Q: What does r2SCAN on HSE06 geometries give for Zn on Al's site in alpha-Al2O3 (R-3c) (charge 0, spin 1/2, about C1 symmetry, nucleus: Al with 6 O at 1.85 to 1.96 Å, 1.89 Å from the atom with the most spin) (remark: the isotropic part lacks core polarization)?
A: The a$_{iso}$(²⁷Al) is -9.49 MHz and the axial part b of the aluminum-27 hyperfine interaction (A∥ = A$_{iso}$ + 2b) is 0.33 MHz.

Task: estimate the r2SCAN on HSE06 geometries result for a $\mathrm{C_{N}}$-$\mathrm{Va_{N}}$ pair in wurtzite AlN (charge +1, spin 1/2, about Cs symmetry, nucleus: Al with 3 N at 1.84 to 1.90 Å, 3.42 Å from the atom with the most spin) (remark: the isotropic part lacks core polarization).
Answer: a$_{iso}$(²⁷Al) 49.8 MHz and axial part b of the aluminum-27 hyperfine interaction (A∥ = A$_{iso}$ + 2b) 7.60 MHz